Simulation summary

| compound | space group | theory | result |
|---|---|---|---|
| orthorhombic thallium(I) triiodide | Pnma | r2SCAN+rVV10 shifted to the HSE06 gap | real part of the refractive index for E ∥ a at 589 nm 3.88; refractive index along the b axis at 589 nm 2.27; refractive index along the c axis at 589 nm 3.27 |
| rhombohedral Na2HgMnBr6 | R3 | r2SCAN+U+rVV10 shifted to the HSE06 gap | ordinary index no at 589 nm (E ⊥ c) 2.12; refractive index along the c axis at 589 nm 2.13 |